Simulation summary

With OFR2, we obtain for the zirconium tantalum carbide Zr3TaC2 in Pm a density of states within about 0.4 eV of the Fermi level of 0.724 states/eV per atom.
With SCAN+rVV10, we obtain for the indium chromium oxide InCrO2 in C2/m a density of states within about 0.4 eV of the Fermi level of 0.051 states/eV per atom and a largest spin moment on one atom of 2.781 μB.
Calculations on the manganese oxide MnO4 in P2/m (spins alternating (010) planes) with r²SCAN+D3(BJ) (remark: doubtful: the run may have ended in a false, metastable or unconverged electronic or spin state) yield a density of states within about 0.4 eV of the Fermi level of 0.758 states/eV per atom and a largest spin moment on one atom of 1.944 μB.
Calculations on NbMoWPt2Si6 in P1 (P1 order with 0% unlike pairs) with HSE (remark: doubtful: the average over energy may be far from the value at the Fermi level itself, and can even change the other way) yield a density of states within about 0.4 eV of the Fermi level of 0.358 states/eV per atom.